Crystal  Symmetry  Case  Method  Remark  Result  measured
MoSeTe  P6<sub>3</sub>mc  nanosheet, 1-layer-thick film  HSEsol  doubtful  ionization potential (IP) 6.0 eV  -
Rh2O3  R-3c  (0001) surface, 18.7 Å film  PBE  -  average nearest-neighbor distance 2.019 Å; slab thickness between the outermost nuclei 17.39 Å; shortest interatomic distance d<sub>min</sub> 1.923 Å  -
W(1 1 1) slab  Im-3m  slab thickness = 14.6 Å  PBEsol  -  average nearest-neighbor distance 2.631 Å; slab thickness between the outermost nuclei 13.12 Å; shortest interatomic distance d<sub>min</sub> 2.483 Å  -
PdAuSn8  C2  Bi substituting for Sn (site 2 of 2), 1 in 24  PET-MAD-S 1.6 (machine-learned potential)  -  substitution energy 0.2 eV  -
MoP  P3m1  -  r2SCAN  -  unit-cell parameter a 3.236 Å; unit-cell parameter c 3.182 Å  -
NaAlGe  P4/nmm  -  PBEsol  -  near-Fermi-level density of states (DOS, window half-width ≈ 0.2 eV) 0.146 states/eV per atom  -
SbBr<sub>3</sub>  C2/m  nanosheet, 1-layer-thick film  PBE+D3  -  ionization potential (IP) 6.7 eV  -
Fe<sub>6</sub>Co<sub>5</sub>Ni  Cmmm  -  r2SCAN  -  computed VBM–CBM gap 0.0 eV  -
ThCr2Si2-type SrCo<sub>2</sub>P<sub>2</sub>(1 0 1) slab  -  slab thickness = 3.5 Å  PBEsol  -  total magnetic moment per atom 0.3 Bohr magnetons per atom  -
AlB3N2P2  Cm  (010) surface, 6.1 Å film  PBEsol  -  surface formation energy 0.7 J/m2  -
AlSb  Cmcm  neutral aluminum monovacancy (V<sub>Al</sub>), 32 atoms/cell  r2SCAN  -  near-Fermi-level density of states (DOS, window half-width ≈ 0.4 eV) 0.325 states/eV per atom  -
GeSiN<sub>2</sub>O(0 0 1) slab  P2<sub>1</sub>  slab thickness = 14.4 Å  PBEsol  -  computed minimum vertical band gap 3.007 eV  -
NiSi  -  (001) film, about 8 Å thick, with Al for the outermost Si  LDA  -  WF 4.0 eV  -
NaYAgIn  -  film, in (110) orientation,, ≈8-Å-thick layer  PBE  -  unit-cell parameter a 5.125 Å; b 7.746 Å; average nearest-neighbor distance 3.115 Å; vertical distance between the top and bottom atoms 5.746 Å  -
SiC  P3m1  -  HSE06  -  computed widest gap in the density of states around E<sub>F</sub> 2.671 eV; computed E<sub>LUMO</sub> − E<sub>HOMO</sub> 2.671 eV  SiC (6H, P63mc): band gap 3.0 eV (300 K)
Zr<sub>2</sub>TiN<sub>3</sub>  P2/m  neutral titanium monovacancy (V<sub>Ti</sub>), 24-atom simulation cell, with respect to the elemental phases  r2SCAN  -  formation energy E<sub>f</sub> 2.5 eV  -
ordered TaBr<sub>2.5</sub>Cl<sub>1.5</sub>  Cm  neutral bromine monovacancy (V<sub>Br</sub>) (site 2 of 3), 30 atoms/cell  PBE+D3(BJ)  -  mean outward relaxation of the nearest neighbours around the defect 0.461 Å; displacement d<sub>max</sub> of the most displaced host atom 0.512 Å  -
beta-ZrSi(0 1 0) slab  Cmcm  slab thickness = 19.9 Å  PBE  -  near-Fermi-level density of states (DOS, window half-width ≈ 0.2 eV) 0.584 states/eV per atom  -
orthorhombic PdSi(0 1 0) slab  -  slab thickness = 8.6 Å  PBE  -  WF 4.7 eV  -
SrAuSi<sub>3</sub>(1 0 0) slab  I4mm  slab thickness = 4.4 Å  r2SCAN  -  WF 4.1 eV  -
Li<sub>2</sub>LuCl<sub>5</sub>(1 0 0) slab  I4/m  slab thickness = 4.0 Å  LDA  -  average nearest-neighbor distance 2.357 Å; slab thickness between the outermost nuclei 3.031 Å; shortest interatomic distance d<sub>min</sub> 2.217 Å  -
TiSnS3Se  P3m1  neutral Se-on-Sn antisite, 24-atom cell  PBE+D3(BJ)  -  computed E<sub>LUMO</sub> − E<sub>HOMO</sub> 0.000 eV  -
β-quartz BeF<sub>2</sub>(10-11) slab  -  slab thickness = 6.6 Å  HSE06  -  conduction band minimum below the vacuum level 2.0 eV  -
HfO<sub>2</sub>(1 0 1) slab  P4<sub>2</sub>/nmc  slab thickness = 11.7 Å  HSE06@PBE  -  ionization potential (IP) 8.0 eV  -